When an O atom (in C4H10BO2; bonded to B and C; one of 2 alike) of the adsorbed product of the step O-H* + B(OEt)3 → O-B(OEt)2* + EtOH on α-cristobalite SiO2(101) slab with single (Q3) silanols at a coverage of 4.9 nm⁻² (coverage 0.61 per nm²) is calculated with PBEsol ΔSCF on r2SCAN+rVV10 geometries (remark: its lab check passed, but had no case like this; the product may have lower forms), the O 1s core ionization energy (relative to the vacuum level of the surface with no adsorbate, calibrated using one experimental peak) is 538.11 eV and the oxygen 1s core-electron binding energy shift (ΔCEBE) from the same level in the substrate is 0.16 eV.